## Zn₆TaV₃O₁₆ (Cm)
PBEsol results
K0: 122 GPa

## Ti₂MoPd (Fm3̄m)
PET-OMAD-S (machine-learned potential) results
K0: 173 GPa

## CuAuIn₄ (P4/mmm)
PBEsol results
K0: 71 GPa

## YSeF (P4/nmm)
PBEsol results
K0: 102 GPa